Computed values

Q: What does HSE06 give for interstitial Fe near the interface of SiO2 on Si(001) (model 2) (1.5 Å into the Si from interface 1, bonded to 4 O at charge +2, bonded to 6 Si at charge -2) (remark: one site in one model; shallow levels aren't counted; includes a wider rearrangement of the stack; the defect moves or rebonds away from this site; a charge may be bound only by the small cell; its depth differs with its charge)?
A: The equilibrium charge state at EF = E_VBM of Si is 2 e and the q at EF = E_CBM of Si is 0.00 e.